| Formula | System | Theory | Remark | Result |
|---|---|---|---|---|
| amorphous SiO2 slab bearing 4.1 OH per square nanometer of surface | band of the torsion of OH bonded to Si (one mode per cell) at the reacting site before the step O-H* + Hf(NEtMe)4 → O-Hf(NEtMe)3* + HNEtMe, slab model with a cell area of 1.5 nm² | PBEsol | not checked against measurements; one small patch, and a learned potential made the glass; less sure, as it couples to atoms that were held; rough, from few k-points | infrared band strength per cell, summed over the two in-plane axes 6.9 km/mol |
| Cl-covered Si(001)-2×1 | band of the antisymmetric Si-Cl stretch of Cl bonded to Si (2 modes per cell) at the reacting site after the step SiCl2(g) + Cl* → SiCl3* (at a surface Ge atom next to Ge), 2.4 nm² cell | PBEsol | not checked against measurements; the product may have lower forms | IR intensity per cell with the field normal to the surface 22 km/mol |
| β-Si3N4(0001) with surface densities of 6.0 nm⁻² for NH2 and 6.0 nm⁻² for NH | band of the scissor of NH2 bonded to two Si (one mode per cell) at the reacting site after the step N-H* + MoCl5 → N-MoCl4* + HCl, slab model with a cell area of 1.5 nm² | PBEsol | not checked against measurements; the product may have lower forms | IR intensity per cell with the field normal to the surface 15 km/mol |